Computed values

| Formula | System | Theory | Remark | Initial-state Bader charge of Ta (no core hole) [e] | Bader charge of Ta with the core hole (hole charge included) [e] |
|---|---|---|---|---|---|
| Ta(110) (clean surface) | surface Ta atom (bonded to H and 10 Ta, and to Si of the adsorbate; 0.1 Å above the adsorbate-free surface's top heavy atom) beside the adsorbed product of the step SiH2Cl* → SiH2* + Cl* (earlier: SiH2Cl2 dissociates at its bond to Cl), coverage = 0.81/nm2 | r²SCAN on r²SCAN+rVV10 geometries | the product may have lower forms | 0.30 | -0.47 |